| compound | symmetry | system | method | density of electronic states g(E) within roughly 0.4 eV on either side of the Fermi level [states/eV per atom] |
|---|---|---|---|---|
| RbCuFCl2 | I4/mcm | O substituting for F, 1 in 6 | DFT-HSE06 | 0.159 |